Sc$_{2}$ZrCo [#62] / DFT-PBEsol / mass per unit volume: 5.13 g/cm3 / energy above the convex hull of competing phases: 16 meV/atom / D(E$_{F}$): 1.17 per eV per atom
FePS [#14] / DFT-r2SCAN / mass per unit volume: 5.06 g/cm3 / energy above the convex hull of competing phases: 37 meV/atom / cohesive energy: 4.13 eV/atom; vs lab value: density = 4.84 g/cm³ (arsenopyrite type, 298 K, X-ray density)